DFT results

formula & case & functional & configuration coordinate displacement ΔQ for the +1/0 transition [amu^½ Å] & largest single-atom relaxation between charge states +1 and 0 [angstrom] \\
\hline
zinc-blende silicon carbide & Cr incorporated on the Si sublattice (Cr$_\text{Si}$), spin-polarized, total moment 1 μB at charge state +1 and 2 μB at charge state 0 & HSE06 & 0.58 & 0.06 \\